DFT results

At the r2SCAN meta-GGA level, monoclinic Sn3Cd4SeTe6 [C2/m] (using the Sn3Ge4SeTe6 cell parameters) shows a DOS near EF (about ±0.4 eV) of 0.169 states/eV per atom. According to GGA-PBEsol, tetragonal Mo5Si3 [I4/mcm] (at p = 4 GPa) has a DOS near EF (about ±0.4 eV) of 0.637 states/eV per atom. At the HSE06 hybrid DFT level, tetragonal NiAuCu2In8 [I4/mmm] (remark: doubtful) shows a DOS near EF (about ±0.4 eV) of 0.326 states/eV per atom. According to r2SCAN meta-GGA, trigonal Ti2CN [P-3m1] (P-3m1-type order, 100% pairs of dissimilar atoms) has a DOS near EF (about ±0.4 eV) of 0.372 states/eV per atom and an E_rel (reference: P-3m1 ordering, 33% unlike pairs) of 8.673 meV/atom. At the r2SCAN meta-GGA level, orthorhombic Y3Ni4Ge4 [Immm] shows a DOS near EF (about ±0.4 eV) of 0.554 states/eV per atom, a G_VRH of 78.69 GPa, a polycrystalline Young's modulus (Hill) of 194.4 GPa, a Poisson's ratio νH in the Hill approximation of 0.235, an aggregate compressional wave velocity VP of 5.627 km s⁻¹ and a speed of sound (shear waves, polycrystal) of 3.311 km s⁻¹. At the r2SCAN meta-GGA level, rhombohedral AmBi [R-3m] shows a DOS near EF (about ±0.4 eV) of 1.934 states/eV per atom and a largest local magnetic moment (spin contribution) of 6.594 μ_B. According to r2SCAN meta-GGA, monoclinic Ga5AlN3Sb3 [Cm] has a DOS near EF (about ±0.4 eV) of 0.198 states/eV per atom. According to revTPSS, cubic NiCo2S4 [Fd-3m] (-3% isotropic strain within the (001) plane) has a DOS near EF (about ±0.4 eV) of 0.514 states/eV per atom. At the GGA-PBEsol level, trigonal Ti3W3Al2C4 [P3m1] (under uniaxial strain of -1.6% in the [0001] direction) shows a DOS near EF (about ±0.4 eV) of 0.372 states/eV per atom, an E_strained − E_unstrained of 3.079 meV/atom and a longitudinal stress in uniaxial tension (+) or compression (−) of -5.041 GPa. At the r2SCAN meta-GGA level, orthorhombic RuIrO4 [Pmn21] shows a DOS near EF (about ±0.4 eV) of 0.478 states/eV per atom. At the GGA-PBEsol level, tetragonal DyCuPb [P4/nmm] shows a DOS near EF (about ±0.4 eV) of 2.342 states/eV per atom, a spin polarization near EF of -74.47 %, a largest local magnetic moment (spin contribution) of 4.691 μ_B and a relative energy vs. F-43m ordering of 387.6 meV/atom. According to optB88-vdW, Ba2CoB2O6 [R-3m] (+3.6% biaxial strain in the (0001) plane) (remark: doubtful: the average over energy may be far from the value at the Fermi level itself, and can even change the other way) has a DOS near EF (about ±0.4 eV) of 0.329 states/eV per atom. At the DFT-LDA level, monoclinic HfTa2Pt2S10 [C2/m] shows a DOS near EF (about ±0.4 eV) of 0.298 states/eV per atom. According to r²SCAN+D3(BJ)-ATM, tetragonal Rh3Cu2Ag2 [I4/mmm] has a DOS near EF (about ±0.4 eV) of 0.827 states/eV per atom, a spin polarization near EF of -16.72 % and a largest local magnetic moment (spin contribution) of 0.780 μ_B. According to GGA-PBEsol, orthorhombic Nb11W [Immm] has a DOS near EF (about ±0.4 eV) of 1.301 states/eV per atom, a G_VRH of 32.68 GPa, a polycrystalline Young's modulus (Hill) of 92.74 GPa, a Poisson's ratio νH in the Hill approximation of 0.419, an aggregate compressional wave velocity VP of 4.934 km s⁻¹ and a speed of sound (shear waves, polycrystal) of 1.842 km s⁻¹. According to r2SCAN meta-GGA, Hg3Sn3S2Te4 [P4mm] has a DOS near EF (about ±0.4 eV) of 0.302 states/eV per atom.